Crystal & System & Theory & Remark & Result \\
\hline
methylated amorphous SiO2 (a model of SiOCH), with 2.8 Si-CH3 and 1.4 OH per nm², carrying the product of O-H* + MoOF4 → O-MoOF3* + HF & reaction MoOF3* + H2 → MoHF3(OH)*, 1.45 nm² cell & ωB97M-V//r²SCAN+rVV10 & not checked against measurements; one patch of a glass that a learned potential made; the reference surface relaxed to a lower form; the slab may have a lower form & energy of the transition state with respect to the separated reactants 2.22 eV; reaction energy with the products still adsorbed, referenced to the separated reactants 0.97 eV \\
amorphous Si₃N₄ film surface with NH₂ and NH site densities of 4.3 and 4.3 nm⁻², respectively & reaction [C6H3N3]H* + RuO4 → [C6H3N3]ORuO2(OH)* at a full inhibitor layer of benzotriazole (bound by benzotriazole + NH2* → C6H4N3* + NH3; 3.4 per nm²), less one molecule per cell,, in-plane cell area 1.16 nm² & optB88-vdW//r²SCAN+rVV10 & not checked against measurements; its edge-sharing tetrahedra may be unusually reactive; one patch of a glass that a learned potential made; the slab has a lower form & energy of the transition state with respect to the separated reactants 0.33 eV; barrier height measured from the adsorbed state 1.14 eV; reaction energy with the products still adsorbed, referenced to the separated reactants -1.29 eV \\
bare ruthenium(0001) & reaction HfI4 → HfI3* + I* at a full inhibitor layer of trimethoxy(propyl)silane (bound by Si(nPr)(OMe)3 → SiC6H15O3* + ½ H2; 1.9 per nm²), less one molecule per cell,, in-plane cell area 1.57 nm² & rev-vdW-DF2//r²SCAN+rVV10 & not checked against measurements; an unconfirmed saddle & energy of the transition state with respect to the separated reactants -4.40 eV; barrier height measured from the adsorbed state 0.15 eV; ΔETS = ETS(with inhibitor) − ETS(without inhibitor), best site on each surface 0.54 eV \\
bare tungsten(110) & reaction [C5H14NSi]* + SiH2I2 → I* + [C5H14NSi]SiH2I* at a full inhibitor layer of (dimethylamino)trimethylsilane (bound by SiMe3(NMe2) → SiC5H14N* + ½ H2; 2.0 per nm²), in-plane cell area 1.48 nm² & optB88-vdW//r²SCAN+rVV10 & not checked against measurements & energy of the transition state with respect to the separated reactants 0.12 eV; barrier height measured from the adsorbed state 0.67 eV \\
amorphous Al₂O₃ with 7.2 OH/nm² & reaction O-[C3H9Si]* + MoOCl4 → O-MoOCl3* + [C3H9Si]Cl at a full inhibitor layer of (dimethylamino)trimethylsilane (bound by SiMe3(NMe2) + H* → SiC3H9* + C2H7N; 2.7 per nm²), less one molecule per cell,, in-plane cell area 1.11 nm² & rev-vdW-DF2//r²SCAN+rVV10 & not checked against measurements; one patch of a glass that a learned potential made; the slab has a lower form & energy of the transition state with respect to the separated reactants 0.29 eV; barrier height measured from the adsorbed state 1.03 eV; reaction energy with the products still adsorbed, referenced to the separated reactants -1.10 eV; energy of the separated products relative to the separated reactants -0.58 eV \\
amorphous HfO₂ with 6.7 OH/nm² & reaction O-H* + Hf(NEtMe)4 → O-Hf(NEtMe)3* + HNEtMe (Hf(NEtMe)4 = tetrakis(ethylmethylamido)hafnium) at a full inhibitor layer of trimethoxy(propyl)silane (bound by Si(nPr)(OMe)3 + H* → SiC5H13O2* + CH4O; 2.5 per nm²), less one molecule per cell,, in-plane cell area 1.19 nm² & optB88-vdW//r²SCAN+rVV10 & not checked against measurements; one patch of a glass that a learned potential made & energy of the transition state with respect to the separated reactants -0.02 eV; ΔETS = ETS(with inhibitor) − ETS(without inhibitor), best site on each surface 2.15 eV; reaction energy with the products still adsorbed, referenced to the separated reactants -1.13 eV; energy of the separated products relative to the separated reactants -0.87 eV \\